Compound & System & Method & Remark & Initial-state O 1s binding energy relative to the average for oxygen in the defect-free film [eV] & Initial-state O 1s core-level shift (CLS) from the same atom's binding energy in the pristine structure [eV] \\
\hline
amorphous InGaZnO4 & O atom (bonded to 2 In and 1 Ga; 2.75 Å from the defect) at interstitial H (charge +1; as a hydroxyl; nearest metals In at 2.6 Å, In at 2.6 Å, In at 2.8 Å, Ga at 3.3 Å and In at 3.3 Å) & r2SCAN meta-GGA & not checked against measurements; a learned potential made the glass; without the cell's charged background, about 0.2 eV higher per unit of positive charge; with the core hole its sign may differ & -0.22 & 0.14 \\